Computed values

## t-Hf0.75Zr0.25O2:Sc (P42/nmc) with 6.25% Sc on the cation sublattice and 1.56% charge-compensating V_O on the O sublattice, fully relaxed Hf23Zr7Sc2O63 supercell, one special quasi-random structure
r2SCAN results
remark: the same calculation in r2SCAN+rVV10 missed its lab check; functionals disagree widely
average clamped static dielectric constant: 79.5
ε_min^S (static, smallest principal value): 18.9
intermediate principal clamped static permittivity ε^S: 82.6
largest principal static dielectric constant at fixed strain: 137.0